- C4CoHgN4Se4 [I-4, #82]: r2SCAN main component Vzz of the EFG tensor at C -3.65 ×10²¹ V/m²
- Y3IrPt2Sn3 intermetallic [P-62m, #189]: r2SCAN main component Vzz of the EFG tensor at Ir 3.49 ×10²¹ V/m², EFG asymmetry (Ir) 0.00, Ir quadrupolar coupling constant CQ (absolute value) 68.8 MHz, position of the highest-frequency peak in the iridium NQR spectrum 34.4 MHz